Q: What does DFT (r2SCAN) give for CsKSe (F-43m)?
A: The cell volume per atom is 44.8 Å^3/atom.

Q: What does AM05 give for CaWS4 (I4_1/a) (remark: doubtful: it includes the strain energy of another functional's geometry)?
A: The formation energy per atom is -0.79 eV per atom.